{"formula": "bilayer of a-Hf0.5Zr0.5O2 on top of a-SiO2", "case": "interstitial H (charge +1; 2.0 Å into the amorphous SiO2 from the interface; nearest its centre are H at 0.0 Å, O at 1.0 Å and Si at 2.3 Å) in a stack", "xc": "PBEsol on HSE06 geometries", "remark": "atoms' shifts narrowly missed their lab check; one small model of the interface", "initial-state ΔBE(O 1s) due to the defect (avg. of 2 atoms, 3.1 Å from defect center) [eV]": 0.33, "initial-state O 1s binding-energy shift caused by the defect (one atom 3.3 Å from the defect's centre, the 4th highest in value of 4 sorts there) [eV]": 0.32, "initial-state ΔBE(O 1s) due to the defect (single atom, 3rd highest ΔBE of 4 site types 3.3 Å from defect center) [eV]": 0.40, "defect-induced initial-state O 1s binding-energy shift for one atom 3.3 Å from the defect center (2nd highest value among 4 site types at that distance) [eV]": 0.51, "change in O 1s binding energy on introducing the defect (initial-state model, single-atom value, highest among 4 kinds of site 3.3 Å from the defect centre) [eV]": 0.61, "initial-state Si 2p core-electron binding energy shift (ΔCEBE) induced by the defect on one atom lying 3.4 Å from its centre, the lower in value of 2 classes at that radius [eV]": 0.20}
{"formula": "amorphous Al2O3 between TaN(001) electrodes with 4.8 more O per nm²", "case": "Si on Al's site (2.9 Å into the amorphous Al2O3 from the electrode's outer plane; nearest its centre are Si at 0.0 Å, O at 1.6 Å and O at 1.6 Å) in a stack", "xc": "PBEsol on r2SCAN geometries", "remark": "atoms' shifts narrowly missed their lab check; one small model of the interface; the stack has a lower, rebuilt form", "initial-state O 1s core-electron binding energy shift (ΔCEBE) induced by the defect on one atom lying 1.6 Å from its centre, the lower in value of 2 classes at that radius [eV]": 0.28, "defect-induced chemical shift of the oxygen 1s binding energy (initial state, one atom, higher-valued of 2 environments at 1.6 Å from the defect centre) [eV]": 0.39, "initial-state O 1s core-electron binding energy shift (ΔCEBE) induced by the defect on one atom lying 1.7 Å from its centre, the lower in value of 2 classes at that radius [eV]": 0.67, "defect-induced chemical shift of the oxygen 1s binding energy (initial state, one atom, higher-valued of 2 environments at 1.7 Å from the defect centre) [eV]": 0.85, "defect-induced initial-state ΔEB(N 1s) for one atom at a distance of 3.0 Å from the defect center [eV]": -0.08, "initial-state Al 2p core-electron binding energy shift (ΔCEBE) induced by the defect on one atom lying 3.1 Å from its centre, the lower in value of 2 classes at that radius [eV]": 0.19}
{"formula": "slab of GaN with SiO2-covered polar faces", "case": "N dangling bond (backed by three Ga) (charge -1; 1.0 Å into the GaN from the interface at the N face (000-1) of GaN; nearest its centre are N at 0.0 Å, Ga at 1.8 Å and Ga at 1.8 Å) in a stack", "xc": "PBEsol on HSE06 geometries", "remark": "atoms' shifts narrowly missed their lab check; one small model of the interface", "defect-induced initial-state ΔEB(O 1s) for one atom at a distance of 3.1 Å from the defect center [eV]": -0.72, "defect-induced initial-state ΔEB(O 1s) for one atom at a distance of 3.2 Å from the defect center [eV]": -0.67}
{"formula": "bilayer of a-ZrO2 on top of a-SiO2", "case": "interstitial H (charge -1; 2.5 Å into the amorphous SiO2 from the interface; nearest its centre are H at 0.0 Å, Si at 1.4 Å and O at 2.3 Å) in a stack", "xc": "PBEsol on HSE06 geometries", "remark": "atoms' shifts narrowly missed their lab check; one small model of the interface", "defect-induced initial-state ΔEB(O 1s) for one atom at a distance of 2.7 Å from the defect center [eV]": -0.15, "defect-induced initial-state ΔEB(O 1s) for one atom at a distance of 3.1 Å from the defect center [eV]": 0.13, "defect-induced initial-state ΔEB(Si 2p) for one atom at a distance of 3.1 Å from the defect center [eV]": -0.24, "defect-induced initial-state ΔEB(Zr 3d) for one atom at a distance of 3.2 Å from the defect center [eV]": -0.45, "defect-induced initial-state ΔEB(O 1s) for one atom at a distance of 3.2 Å from the defect center [eV]": -0.26, "defect-induced initial-state ΔEB(Si 2p) for one atom at a distance of 3.2 Å from the defect center [eV]": -0.03}
{"formula": "amorphous SiO2 film on a β-Ga2O3(-201) substrate", "case": "O vacancy (charge 0; 1.3 Å into the amorphous SiO2 from the interface; nearest its centre are O at 1.8 Å, Si at 2.6 Å and O at 2.6 Å) in a stack", "xc": "PBEsol on HSE06 geometries", "remark": "atoms' shifts narrowly missed their lab check; one small model of the interface", "defect-induced chemical shift of the oxygen 1s binding energy (initial state, one atom, higher-valued of 2 environments at 3.7 Å from the defect centre) [eV]": 0.12, "defect-induced initial-state ΔEB(Si 2p) for one atom at a distance of 3.9 Å from the defect center [eV]": 0.02, "defect-induced initial-state ΔEB(O 1s) for one atom at a distance of 3.9 Å from the defect center [eV]": 0.04, "initial-state ΔBE(Ga 2p) due to the defect (avg. of 2 atoms, 4.0 Å from defect center) [eV]": -0.04}
{"formula": "amorphous ZrO2 on amorphous Al2O3", "case": "O vacancy (charge +2; 0.9 Å into the amorphous Al2O3 from the interface; nearest its centre are O at 1.7 Å, Zr at 2.5 Å and O at 2.7 Å) in a stack", "xc": "PBEsol on HSE06 geometries", "remark": "atoms' shifts narrowly missed their lab check; one small model of the interface; includes a wider rearrangement of the stack; atoms move off their sites", "initial-state ΔBE(O 1s) due to the defect (single atom, 3rd highest ΔBE of 3 site types 3.1 Å from defect center) [eV]": -0.36, "defect-induced initial-state O 1s binding-energy shift for one atom 3.1 Å from the defect center (2nd highest value among 3 site types at that distance) [eV]": 0.47, "change in O 1s binding energy on introducing the defect (initial-state model, single-atom value, highest among 3 kinds of site 3.1 Å from the defect centre) [eV]": 0.81, "defect-induced initial-state ΔEB(Al 2p) for one atom at a distance of 3.1 Å from the defect center [eV]": 0.19, "defect-induced initial-state ΔEB(O 1s) for one atom at a distance of 3.2 Å from the defect center [eV]": 0.40, "defect-induced initial-state ΔEB(Zr 3d) for one atom at a distance of 3.2 Å from the defect center [eV]": 0.39}
{"formula": "bilayer of a-Al2O3 on top of a-InGaZnO4", "case": "O vacancy with added 2 H (charge +2; 1.7 Å into the amorphous InGaZnO4 from the interface; nearest its centre are H at 1.4 Å, O at 1.6 Å and Zn at 2.1 Å) in a stack", "xc": "PBEsol on HSE06 geometries", "remark": "atoms' shifts narrowly missed their lab check; one small model of the interface", "defect-induced initial-state ΔEB(O 1s) for one atom at a distance of 5.9 Å from the defect center [eV]": 0.57}
{"formula": "amorphous HfO2 on amorphous In3GaZn2O8", "case": "interstitial O (charge 0; 1.0 Å into the amorphous HfO2 from the interface; nearest its centre are O at 0.0 Å, O at 1.4 Å and Zn at 2.1 Å) in a stack", "xc": "PBEsol on HSE06 geometries", "remark": "atoms' shifts narrowly missed their lab check; one small model of the interface", "defect-induced initial-state ΔEB(O 1s) for one atom at a distance of 3.0 Å from the defect center [eV]": -0.11, "initial-state O 1s core-electron binding energy shift (ΔCEBE) induced by the defect on one atom lying 3.1 Å from its centre, the lower in value of 2 classes at that radius [eV]": -0.13, "defect-induced chemical shift of the oxygen 1s binding energy (initial state, one atom, higher-valued of 2 environments at 3.1 Å from the defect centre) [eV]": -0.05, "initial-state O 1s core-electron binding energy shift (ΔCEBE) induced by the defect on one atom lying 3.2 Å from its centre, the lower in value of 2 classes at that radius [eV]": 0.10, "defect-induced chemical shift of the oxygen 1s binding energy (initial state, one atom, higher-valued of 2 environments at 3.2 Å from the defect centre) [eV]": 0.17, "defect-induced initial-state ΔEB(O 1s) for one atom at a distance of 3.3 Å from the defect center [eV]": -0.04}
{"formula": "m-phase HfO2(001) on an amorphous SiO2 layer", "case": "O vacancy (charge +2; 0.8 Å into the monoclinic HfO2 from the interface; nearest its centre are Hf at 2.1 Å, O at 2.3 Å and Hf at 2.4 Å) in a stack", "xc": "PBEsol on HSE06 geometries", "remark": "atoms' shifts narrowly missed their lab check; one small model of the interface", "initial-state O 1s core-electron binding energy shift (ΔCEBE) induced by the defect on one atom lying 2.9 Å from its centre, the lower in value of 2 classes at that radius [eV]": 0.62, "defect-induced chemical shift of the oxygen 1s binding energy (initial state, one atom, higher-valued of 2 environments at 2.9 Å from the defect centre) [eV]": 0.71, "initial-state ΔBE(O 1s) due to the defect (single atom, 3rd highest ΔBE of 3 site types 3.1 Å from defect center) [eV]": 0.66, "defect-induced initial-state O 1s binding-energy shift for one atom 3.1 Å from the defect center (2nd highest value among 3 site types at that distance) [eV]": 0.77, "change in O 1s binding energy on introducing the defect (initial-state model, single-atom value, highest among 3 kinds of site 3.1 Å from the defect centre) [eV]": 0.88, "defect-induced initial-state ΔEB(Hf 4f) for one atom at a distance of 3.5 Å from the defect center [eV]": 0.44}
{"formula": "GeO2 on Ge(001) (model 2)", "case": "Ge dangling bond (backed by three Ge) (charge -1; 0.3 Å into the amorphous GeO2 from the interface; nearest its centre are Ge at 0.0 Å, Ge at 2.5 Å and Ge at 2.6 Å) in a stack", "xc": "PBEsol on HSE06 geometries", "remark": "atoms' shifts narrowly missed their lab check; one small model of the interface", "defect-induced initial-state ΔEB(O 1s) for one atom at a distance of 3.6 Å from the defect center [eV]": -0.21, "defect-induced initial-state ΔEB(O 1s) for one atom at a distance of 3.7 Å from the defect center [eV]": -0.50, "defect-induced O 1s core-level binding energy shift (initial-state approximation, mean of 2 atoms at 3.8 Å from the defect centre, lower-valued of 2 groups there) [eV]": -0.40, "defect-induced chemical shift of the oxygen 1s binding energy (initial state, one atom, higher-valued of 2 environments at 3.8 Å from the defect centre) [eV]": -0.33, "defect-induced initial-state ΔEB(Ge 2p) for one atom at a distance of 3.9 Å from the defect center [eV]": -0.16, "initial-state ΔBE(Ge 2p) due to the defect (single atom, 3rd highest ΔBE of 3 site types 4.0 Å from defect center) [eV]": -0.28}
{"formula": "bilayer of a-SiO2 on top of a-InGaZnO4", "case": "interstitial O (charge +1; spin moment 1 μB; 2.7 Å into the amorphous InGaZnO4 from the interface; nearest its centre are O at 0.0 Å, O at 1.3 Å and In at 2.4 Å) in a stack", "xc": "PBEsol on HSE06 geometries", "remark": "atoms' shifts narrowly missed their lab check; one small model of the interface; includes a wider rearrangement of the stack", "defect-induced initial-state ΔEB(O 1s) for one atom at a distance of 3.0 Å from the defect center [eV]": 0.26, "defect-induced initial-state ΔEB(Zn 2p) for one atom at a distance of 3.0 Å from the defect center [eV]": 0.73, "defect-induced initial-state ΔEB(O 1s) for one atom at a distance of 3.1 Å from the defect center [eV]": 0.26, "defect-induced initial-state ΔEB(Ga 2p) for one atom at a distance of 3.1 Å from the defect center [eV]": 0.00, "defect-induced initial-state ΔEB(O 1s) for one atom at a distance of 3.2 Å from the defect center [eV]": -0.06, "defect-induced initial-state ΔEB(In 3d) for one atom at a distance of 3.2 Å from the defect center [eV]": 0.38}
{"formula": "bilayer of a-HfO2 on top of a-Al2O3", "case": "O vacancy (charge -2; spin moment 2 μB; 5.1 Å into the amorphous HfO2 from the interface; nearest its centre are Hf at 1.9 Å, Hf at 2.2 Å and Hf at 2.2 Å) in a stack", "xc": "PBEsol on HSE06 geometries", "remark": "atoms' shifts narrowly missed their lab check; one small model of the interface; includes a wider rearrangement of the stack", "defect-induced chemical shift of the oxygen 1s binding energy (initial state, one atom, higher-valued of 2 environments at 2.7 Å from the defect centre) [eV]": 0.01, "initial-state O 1s core-electron binding energy shift (ΔCEBE) induced by the defect on one atom lying 2.9 Å from its centre, the lower in value of 2 classes at that radius [eV]": -0.38, "defect-induced chemical shift of the oxygen 1s binding energy (initial state, one atom, higher-valued of 2 environments at 2.9 Å from the defect centre) [eV]": -0.29, "defect-induced initial-state ΔEB(O 1s) for one atom at a distance of 3.0 Å from the defect center [eV]": -0.27, "defect-induced initial-state ΔEB(O 1s) for one atom at a distance of 3.1 Å from the defect center [eV]": -0.33, "defect-induced initial-state ΔEB(O 1s) for one atom at a distance of 3.2 Å from the defect center [eV]": -0.24}
{"formula": "bilayer of a-Al2O3 on top of a-InGaZn4O7", "case": "Sn on Zn's site with added H (charge +3; 6.2 Å into the amorphous InGaZn4O7 from the interface; nearest its centre are O at 1.4 Å, O at 1.7 Å and Zn at 2.0 Å) in a stack", "xc": "PBEsol on HSE06 geometries", "remark": "atoms' shifts narrowly missed their lab check; one small model of the interface; includes a wider rearrangement of the stack", "defect-induced initial-state ΔEB(O 1s) for one atom at a distance of 4.2 Å from the defect center [eV]": 0.63, "defect-induced initial-state ΔEB(Zn 2p) for one atom at a distance of 4.3 Å from the defect center [eV]": 0.61, "defect-induced initial-state ΔEB(O 1s) for one atom at a distance of 4.3 Å from the defect center [eV]": 0.96, "defect-induced initial-state ΔEB(In 3d) for one atom at a distance of 4.4 Å from the defect center [eV]": 0.66, "defect-induced initial-state ΔEB(Zn 2p) for one atom at a distance of 4.7 Å from the defect center [eV]": 0.63}
{"formula": "monoclinic HfO2(010) between TiN(001) electrodes", "case": "Mg on Hf's site (3.2 Å into the monoclinic HfO2(010) from the electrode's outer plane; nearest its centre are Mg at 0.0 Å, O at 1.9 Å and O at 2.0 Å) in a stack", "xc": "PBEsol on r2SCAN geometries", "remark": "atoms' shifts narrowly missed their lab check; one small model of the interface; the stack has a lower, rebuilt form", "defect-induced initial-state ΔEB(O 1s) for one atom at a distance of 1.9 Å from the defect center [eV]": -0.68, "initial-state O 1s core-electron binding energy shift (ΔCEBE) induced by the defect on one atom lying 2.0 Å from its centre, the lower in value of 2 classes at that radius [eV]": -0.42, "defect-induced chemical shift of the oxygen 1s binding energy (initial state, one atom, higher-valued of 2 environments at 2.0 Å from the defect centre) [eV]": -0.21, "defect-induced initial-state ΔEB(O 1s) for one atom at a distance of 2.1 Å from the defect center [eV]": -0.43, "defect-induced initial-state ΔEB(O 1s) for one atom at a distance of 2.4 Å from the defect center [eV]": -0.14, "defect-induced initial-state ΔEB(O 1s) for one atom at a distance of 2.6 Å from the defect center [eV]": -0.52}